Computed values

HSE06 gives Lu on Hf's site next to Y on Hf's site in monoclinic HfO2 (P21/c) (charge -1, spin 1/2, about C1 symmetry, nucleus: O with 1 Hf at 2.10 Å, 1 Lu at 2.24 Å and 1 Y at 2.34 Å, with the most spin) (remark: this charge is never the stable one) a principal ¹⁷O hyperfine value (smallest in size) of 80.1 MHz, a principal ¹⁷O hyperfine value (middle in size) of 80.2 MHz, a principal ¹⁷O hyperfine value (largest in size) of -287 MHz and a core-polarization part of the isotropic ¹⁷O hyperfine coupling of 103 MHz.